| crystal | system | method | remark | minimum bond distance r_min(W–C) [Å] | d_max(W–C) [Å] | height h above the top non-H atom of the adsorbate-free slab [Å] |
|---|---|---|---|---|---|---|
| a-InGaZnO4 (6.9 OH/nm²) | W atom (in a molecule with no bond to the surface; bonded to 6 C) of intact adsorbed W(CO)6, coverage 0.86 per nm² | r2SCAN+rVV10 | one small patch, and a learned potential made the glass; the surface is metastable, as it has a lower form | 2.03 | 2.07 | 2.1 |